Computed values

## a free-standing (010) film of 5 cation layers cut from polar orthorhombic (Pca21) ZrO2, polar axis c, bare
r²SCAN+rVV10 results
remark: not checked against measurements; it may have no barrier to the lower form; only metastable
energy above the lowest structure found for this film: 139 meV per cation
magnitude of the difference between its faces' vacuum levels: 0.13 eV